DFT results

Task: estimate the r2SCAN+rVV10 result for the etch step *OH + *OH → *O + H2O(g) (H2O forming from OH and a neighbouring OH; once the site has reacted with 2 HBr) on clean a-HfO$_{2}$ (lateral cell area of 1.19 nm²) (remark: one patch of a glass that a learned potential made).
Answer: q$_{TS}$(H) of the reacting atom (Bader) 0.63 e

Task: estimate the r2SCAN+rVV10 result for the reaction OH* + Hacac → acac* + H2O (Hacac = acetylacetone (enol)) on amorphous WO$_{3}$ with 4.1 OH/nm² (model of the native oxide on W) (lateral cell area: 1.46 nm²) (remark: one patch of a glass that a learned potential made).
Answer: Bader atomic charge of the H atom taking part in the reaction, at the transition state 0.67 e

Task: estimate the r2SCAN+rVV10 result for the reaction O-H* + Ir(acac)3 → O-Ir(acac)2* + Hacac (Ir(acac)3 = tris(acetylacetonato)iridium) at a full inhibitor layer of (dimethylamino)trimethylsilane (bound by SiMe3(NMe2) + H* → SiC3H9* + C2H7N; 0.7 per nm²) on methylated a-SiO$_{2}$ slab modeling SiOCH, bearing 2.8 Si-CH$_{3}$ groups and 1.4 OH groups per nm² (lateral cell area: 1.45 nm²) (remark: one patch of a glass that a learned potential made; the slab may have a lower form).
Answer: Bader atomic charge of the H atom taking part in the reaction, at the transition state 0.67 e and Bader atomic charge of the Ir atom taking part in the reaction, at the transition state 1.63 e

Task: estimate the r2SCAN+rVV10 result for the reaction O-H* + Zr(NEtMe)4 → O-Zr(NEtMe)3* + HNEtMe (first ligand exchange) on hydroxylated ZrO$_{2}$ (monoclinic) (001), 7.5 bridging OH/nm^2 (1.07 nm² slab cell) (remark: crowded by its periodic images).
Answer: Bader atomic charge Q(H) of the reacting atom in the transition-state structure 0.57 e, Bader atomic charge Q(Zr) of the reacting atom in the transition-state structure 2.46 e and Bader atomic charge Q(N) of the reacting atom in the transition-state structure -1.21 e

Q: What does r2SCAN+rVV10 give for the reaction N-H* + Hf(OtBu)4 → N-Hf(OtBu)3* + tBuOH (Hf(OtBu)4 = tetrakis(tert-butoxo)hafnium) on β-Si3N4(0001) with 6.0 OH and 6.0 NH per nm² (1.50 nm² cell) (remark: the slab has a lower form)?
A: The Bader atomic charge of the H atom taking part in the reaction, at the transition state is 0.57 e, the Bader atomic charge of the Hf atom taking part in the reaction, at the transition state is 2.67 e and the Bader atomic charge of the O atom taking part in the reaction, at the transition state is -1.20 e.

Task: estimate the r2SCAN+rVV10 result for the reaction O-H* + InMe3 → O-InMe2* + CH4 (first ligand exchange) on hydroxylated anatase TiO2(001), with 4.7 terminal OH per nm² (1.28 nm² cell).
Answer: Bader atomic charge Q(H) of the reacting atom in the transition-state structure 0.53 e, Bader atomic charge Q(In) of the reacting atom in the transition-state structure 1.35 e and Bader atomic charge Q(C) of the reacting atom in the transition-state structure -0.48 e

Task: estimate the r2SCAN+rVV10 result for the reaction C3H9OSi* + H2O → C3H10OSi + OH* at a full inhibitor layer of (dimethylamino)trimethylsilane (bound by SiMe3(NMe2) + H* → SiC3H9* + C2H7N; 2.7 per nm²) on amorphous MoO$_{3}$ slab with a surface OH density of 4.1 per nm², modeling the native oxide on molybdenum (lateral cell area: 1.46 nm²) (remark: one patch of a glass that a learned potential made).
Answer: Bader atomic charge of the H atom taking part in the reaction, at the transition state 0.63 e

Q: What does r2SCAN+rVV10 give for the reaction O-H* + HfCl4 → O-HfCl3* + HCl (first ligand exchange) on hydroxylated (0001) surface of α-Al$_{2}$O$_{3}$ with a bridging OH density of 15.3 nm⁻² (1.37 nm² slab cell)?
A: The Bader atomic charge Q(H) of the reacting atom in the transition-state structure is 0.45 e, the Bader atomic charge Q(Hf) of the reacting atom in the transition-state structure is 2.60 e and the Bader atomic charge Q(Cl) of the reacting atom in the transition-state structure is -0.50 e.

Q: What does r2SCAN+rVV10 give for the reaction [C6H5N]H* + Ta(NMe2)5 → [C6H5N]Ta(NMe2)4* + HNMe2 (Ta(NMe2)5 = pentakis(dimethylamido)tantalum) at a full inhibitor layer of aniline (bound by aniline → C6H6N* + ½ H2; 1.9 per nm²) on clean Ru(0001) (lateral cell area: 1.57 nm²)?
A: The Bader atomic charge of the H atom taking part in the reaction, at the transition state is 0.48 e and the Bader atomic charge of the Ta atom taking part in the reaction, at the transition state is 2.72 e.

Q: What does r2SCAN+rVV10 give for the reaction [C6H5N]H* + Hf(NMe2)4 → [C6H5N]Hf(NMe2)3* + HNMe2 (Hf(NMe2)4 = tetrakis(dimethylamido)hafnium) at a full inhibitor layer of aniline (bound by aniline → C6H6N* + ½ H2; 2.6 per nm²) on clean Mo(110) (lateral cell area: 1.54 nm²)?
A: The Bader atomic charge of the H atom taking part in the reaction, at the transition state is 0.44 e and the Bader atomic charge of the Hf atom taking part in the reaction, at the transition state is 2.46 e.

Q: What does r2SCAN+rVV10 give for the reaction O-H* + Hf(NMe2)4 → O-Hf(NMe2)3* + HNMe2 (first ligand exchange) on hydroxylated wurtzite ZnO(0001) with 5.6 bridging OH/nm² (1.08 nm² slab cell) (remark: the polar slab has an unscreened field)?
A: The Bader atomic charge Q(H) of the reacting atom in the transition-state structure is 0.56 e, the Bader atomic charge Q(Hf) of the reacting atom in the transition-state structure is 2.59 e and the Bader atomic charge Q(N) of the reacting atom in the transition-state structure is -1.23 e.

Q: What does r2SCAN+rVV10 give for the reaction O-H* + AlEt3 → O-AlEt2* + C2H6 (first ligand exchange) on OH-covered a-Ta$_{2}$O$_{5}$ with 4.7 OH nm⁻² (1.27 nm² slab cell) (remark: one patch of a glass that a learned potential made)?
A: The Bader atomic charge Q(H) of the reacting atom in the transition-state structure is 0.51 e, the Bader atomic charge Q(Al) of the reacting atom in the transition-state structure is 2.42 e and the Bader atomic charge Q(C) of the reacting atom in the transition-state structure is -0.64 e.

Q: What does r2SCAN+rVV10 give for the reaction CH3* + H* → CH4(g) (recombinative desorption) at two neighbouring top atoms (Ga-CH3 and Ga-H) on otherwise H-terminated GaN(0001) with one Sc atom substituted at the nearest equivalent top-layer site not bonded to the reaction site (three out of four top-layer atoms carry H, 1.05 nm² simulation cell) (remark: the surface rearranged as it relaxed)?
A: The Bader atomic charge Q(H) of the reacting atom in the transition-state structure is 0.08 e and the Bader atomic charge Q(C) of the reacting atom in the transition-state structure is -0.44 e.

Task: estimate the r2SCAN+rVV10 result for the reaction BuPO3H2 → O2P(OH)Bu* + H* (by O-H scission; BuPO3H2 = butylphosphonic acid) on clean W(110) (lateral cell area: 1.13 nm²).
Answer: Bader atomic charge of the H atom taking part in the reaction, at the transition state 0.34 e

Task: estimate the r2SCAN+rVV10 result for the reaction N-H* + Sn(NMe2)4 → N-Sn(NMe2)3* + HNMe2 (first ligand exchange) on AlN(10$\bar{1}$0) passivated with NH$_{2}$ on Al and H on N, one on each top-layer atom (0.93 nm² slab cell) (remark: crowded by its periodic images).
Answer: Bader atomic charge Q(H) of the reacting atom in the transition-state structure 0.47 e and Bader atomic charge Q(Sn) of the reacting atom in the transition-state structure 2.26 e

Q: What does r2SCAN+rVV10 give for the reaction [C6H5N]H* + Mo(NMe2)4 → [C6H5N]Mo(NMe2)3* + HNMe2 (Mo(NMe2)4 = tetrakis(dimethylamido)molybdenum) at a full inhibitor layer of aniline (bound by aniline → C6H6N* + ½ H2; 4.5 per nm²), less one molecule per cell, on bare TiN(100) surface (lateral cell area: 1.78 nm²)?
A: The Bader atomic charge of the H atom taking part in the reaction, at the transition state is 0.46 e and the Bader atomic charge of the Mo atom taking part in the reaction, at the transition state is 2.07 e.